We ran harmonic transition-state theory on RPBE//rev-vdW-DF2 on the dissociation of adsorbed RuF5 into adsorbed RuF4 and F on NH-precovered Ru(0001) (7.9 NH per nm²) (1.02 nm² cell) (remark: the layer rearranges into a higher form than its reference, and a lower one may exist; may be too fast, as any rise to the separated fragments isn't counted) and found that its log10 of the forward rate constant in s⁻¹ at 200 °C is 8.1, its log10 of the forward rate constant in s⁻¹ at 300 °C is 9.1, its log10 of the forward rate constant in s⁻¹ at 400 °C is 9.8 and its log10(reaction probability per collision from the gas) at 300 °C, site blocking by the layer ignored is 0.0.

We ran harmonic transition-state theory on r²SCAN+rVV10//rev-vdW-DF2 on CHOH* dissociation to COH* + H* at the (100) surface of iridium (remark: the same calculation in rev-vdW-DF2 missed its lab check on barriers) and found that its log10 of the forward rate constant in s⁻¹ at 200 °C is 8.5, its log10 of the forward rate constant in s⁻¹ at 300 °C is 9.3, its log10 of the forward rate constant in s⁻¹ at 400 °C is 9.9 and its log10 of the site-normalized backward rate constant in s⁻¹ at unit coverages, 300 °C is 1.3.